Calculated properties

Calculations on the (111) surface of Ti6Sn2O (Fm-3m) (9.5 Å film) with r²SCAN yield a work function Φ of 4.3 eV.

With r²SCAN, we obtain for the (001) surface of HfVO4 (P21/c) (9.7 Å film) an E_vac − E_VBM of 5.5 eV.

With WC, we obtain for an Al atom occupying a Zn lattice site (next to 1 Ca, 1 Pd and 12 Zn) in intermetallic CaPdZn₁₁ (P1̄) (1 of 22 replaced) a D(E) averaged from about 0.4 eV below to about 0.4 eV above E_F of 0.314 states/eV per atom.

Calculations on tungsten gallium aluminum germanide (W₃GaAl₃Ge₂) (C2) with GGA-PBEsol yield a lowest optical phonon frequency at Γ (imaginary shown as negative) of 65.84 cm^-1.

With N12-SX, we obtain for a (112̄0)-oriented surface of Al₃InP₂Sb₂ (R3m) (thickness t = 10.5 Å) an E_vac − E_VBM of 5.2 eV.

With r²SCAN, we obtain for a Ni atom occupying a Ge lattice site in thortveitite-type Sc₂Ge₂O₇ (C2/m) (1 of 8 replaced) a M_tot per cell of 4 Bohr magnetons and a maximum site-projected spin moment of 2.078 Bohr magnetons.

Calculations on CoNiCu3Al5 (P4mm) with GGA-PBEsol yield a ΔE_f of -0.4 eV atom⁻¹.

Calculations on a (101)-oriented surface of intermetallic VW (P4/nmm) (thickness t = 8.2 Å) with r2SCAN+SOC (remark: doubtful: it includes the strain energy of another functional's geometry) yield an E_surf of 3.3 J m⁻².

With GGA-PBEsol, we obtain for Sr3Mn2FeO9 (P3m1) a D(E) averaged from about 0.4 eV below to about 0.4 eV above E_F of 0.271 states/eV per atom, a spin polarization P close to the Fermi level of 32.24 % and a maximum site-projected spin moment of 2.740 Bohr magnetons.

With HSE, we obtain for a (112̄0)-oriented surface of intermetallic IrRh₂CoAl₄ (R3̄m) (thickness t = 6.2 Å) (remark: doubtful: it includes the strain energy of another functional's geometry) an E_surf of 1.8 J m⁻².

Calculations on MgCu2SiSTe3 (Cm) with PET-OMAD-S+D3(BJ) (machine-learned potential) yield a ΔE_f of -0.3 eV atom⁻¹.

Calculations on a Sb atom occupying an As lattice site (site 1 of 2) in ordered InP₀.₅As₀.₅ (R3) (1 of 8 replaced) with r²SCAN yield an a of 10.44 angstrom, a c-axis length of 12.76 angstrom, an avg. dopant–NN distance (4 neighbors) of 2.825 angstrom and a lattice volume change on a per-atom basis of 1.327 %.

Calculations on a neutral Ru monovacancy (next to 3 In and 6 La) in intermetallic LaRuIn (P31m) (calculated in a cell of 27 atoms) with HSE12s yield a D(E) averaged from about 0.4 eV below to about 0.4 eV above E_F of 0.637 states/eV per atom.

With MACE-MPA-0+D3(BJ) (machine-learned potential), we obtain for a Sn atom occupying an Ag lattice site in chalcopyrite AlAgS₂ (I4̄2d) (1 of 8 replaced) a substitutional energy of 0.9 eV.

With r2SCAN+SOC, we obtain for a (100)-oriented surface of intermetallic La₂Rh₂In₃ (C2/m) (thickness t = 4.7 Å) a calculated VBM–CBM gap of 0.0 eV.

Calculations on a neutral native Ce interstitial in ceria (CeO₂) (calculated in a cell of 24 atoms) with r²SCAN yield a M_tot per cell of 4 Bohr magnetons and a maximum site-projected spin moment of 0.799 Bohr magnetons.